Simulation summary

formula, system, method, remark, Arrhenius Ea of the reaction from the adsorbed state at 250 °C [eV], log10 of the forward rate constant from the adsorbed state (s⁻¹) at 250 °C, "decadic logarithm of the reverse reaction rate constant, k in s⁻¹, at 250 °C", log10 of the reactive sticking probability at 250 °C
OH-terminated amorphous SiO₂ (4.1 OH nm⁻²), "reaction [C5H9O2]* + Ru(tmm)(CO)3 → [C5H9O2]Ru(tmm)(CO)2* + CO (Ru(tmm)(CO)3 = tricarbonyl(trimethylenemethane)ruthenium) at a full inhibitor layer of pivalic acid (bound by tBuCOOH + OH* → C5H9O2* + H2O; 2.8 per nm²), less one molecule per cell,, lateral cell area 1.45 nm², under 10 Pa of gas", transition-state theory on ωB97M-V//r²SCAN+rVV10, not checked against measurements; an unconfirmed saddle; one patch of a glass that a learned potential made; the slab has a lower form; with estimated vibrations, 1.60, -2.5, 10.1, -13.9